- GeO₂ glass, reaction Ge-O + NH3 → Ge-NH2 + H-O of one molecule with one Ge-O bond, single 1.75 Å bond picked for low TS energy, attacked Ge 4-fold coordinated by O, leaving O 2-fold coordinated by Ge, bond angle at that O 160°: PBE0-D3(BJ) on r2SCAN+rVV10 geometries (remark: not checked against measurements; a learned potential made the glass) energy of the molecular precursor state relative to the gas-phase molecule plus the empty glass -1.07 eV